Calculated properties

| Crystal | Space group | Case | Theory | Remark | Result |
|---|---|---|---|---|---|
| Pb2ScTaS6 | C2/m | +1% uniaxial strain along [100] | TPSS | doubtful | mean electron effective mass 0.45 m_e |
| ordered InAs0.8Sb0.2 | R3m | - | GGA-PBEsol | - | volume 30.2 Å³/atom |
| RbLi4La | P6/mmm | -3% uniaxial strain along [0001] | MACE-MPA-0 (machine-learned potential) | - | volume 35.9 Å³/atom |
| chalcopyrite CdSnAs2 | - | - | optB88-vdW | - | lowest optical phonon at the zone centre (negative if imaginary) 40.83 cm⁻¹ |
| ZrMo3Fe3Si6 | Cmm2 | at 5 GPa | GGA-PBE | not the ground state | volume 14.0 Å³/atom |
| TiVSn2S8 | C2/m | - | GGA-PBEsol | - | density of states within about 0.4 eV of the Fermi level 0.396 states/eV per atom; spin polarisation near the Fermi level 40.99 %; largest spin moment on one atom 0.830 μB |
| WZ InAs | - | - | GGA-PBEsol | - | lowest optical phonon at the zone centre (negative if imaginary) 37.88 cm⁻¹ |
| Hg2Zn2SeSTe2 | P3m1 | - | GGA-PBE | - | formation energy -0.37 eV/atom |